DFT results

[DFT (r2SCAN)] Ga2 In1 N6 Sc1 Y2 (Cm, monoclinic) (remark: doubtful: the cell and its end members may not have kept one structure): excess enthalpy over a mechanical mixture of Cm Sc₃InGa₂N₆ and Cm Y₃InGa₂N₆ = 19.61 meV per atom